{"formula": "K(110) on Sc2O3(110) (bixbyite structure)", "xc": "r2SCAN+rVV10", "remark": "this method failed a lab check: a work of adhesion's change between two substrates", "work of separation W_sep [J/m2]": 0.50, "Wad (capped at 2γ_metal) [J/m2]": 0.26, "contact angle [°]": 0}
{"formula": "CuInTe2(110) on a KTbS2(10-14) substrate", "xc": "r2SCAN+rVV10 with HSE06 band edges", "remark": "4f levels left out", "hole barrier from CuInTe2 into KTbS2 [eV]": 1.70, "electron barrier from KTbS2 into CuInTe2 [eV]": -0.61}
{"formula": "HgIn(11-20) deposited on ZnSnSb2(100)", "xc": "r2SCAN+rVV10 with HSE06 band edges", "remark": "this method failed a lab check: a barrier's change between two metals on one substrate", "Schottky barrier Φn [eV]": 0.28, "Schottky barrier Φp [eV]": 0.08}
{"formula": "Fe2O3(0001) on an AlPO4(0001) substrate", "xc": "r2SCAN+rVV10 with HSE06 band edges", "hole barrier from Fe2O3 into AlPO4 [eV]": 1.70, "electron barrier from AlPO4 into Fe2O3 [eV]": -2.70}